Calculated properties

Task: estimate the r2SCAN+rVV10 result for a freestanding ZrO$_{2}$ membrane with (101) faces and 5 cation layers, derived from the centrosymmetric Pbcn polymorph (hkl relative to a 5.0 Å × 5.6 Å × 5.2 Å cell, unpassivated) (remark: not checked against measurements; the Pbcn crystal isn't quite a minimum; the film left that phase as it relaxed, and what it became depends on the search).
Answer: mean bond length of oxygen with 2 cation neighbours on the face of higher vacuum level E$_{vac}$ 2.00 Å, average net Bader charge of O with 2 cation neighbors at the face with the higher E$_{vac}$ -1.23 e, mean bond length of oxygen with 3 cation neighbours on the face of higher vacuum level E$_{vac}$ 2.11 Å and average net Bader charge of O with 3 cation neighbors at the face with the higher E$_{vac}$ -1.31 e

Task: estimate the r2SCAN+rVV10 result for an unsupported (101) nanosheet comprising 8 cationic layers of m-Hf$_{0.5}$Zr$_{0.5}$O$_{2}$ (P21/c) (alternately stacked hafnium and zirconium planes, uncoated) (remark: not checked against measurements).
Answer: avg. bond length of surface O (CN = 2) 1.99 Å, ⟨q$_{Bader}$⟩ of surface O_2c -1.26 e, avg. bond length of surface O (CN = 3) 2.13 Å, ⟨q$_{Bader}$⟩ of surface O_3c -1.32 e, avg. bond length of surface O (CN = 4) 2.19 Å and ⟨q$_{Bader}$⟩ of surface O_4c -1.36 e

Q: What does r2SCAN+rVV10 give for an isolated slab with 4 metal-atom layers built from bulk antipolar Pbca HfO$_{2}$ in the (001) orientation (hkl relative to a 10.0 Å × 5.2 Å × 5.0 Å cell, unpassivated) (remark: not checked against measurements)?
A: The avg. bond length of surface O (CN = 2) is 1.98 Å, the ⟨q$_{Bader}$⟩ of surface O_2c is -1.27 e, the avg. bond length of surface O (CN = 3) is 2.10 Å and the ⟨q$_{Bader}$⟩ of surface O_3c is -1.30 e.